barium indium oxide (Ba₂In₂O₅) [P4/mmm] by DFT (r2SCAN) (remark: has imaginary modes) → most imaginary phonon frequency -58 1/cm, high-frequency edge of the phonon DOS 743 1/cm, frequency of the highest longitudinal optical (LO) mode at the Γ point 743 1/cm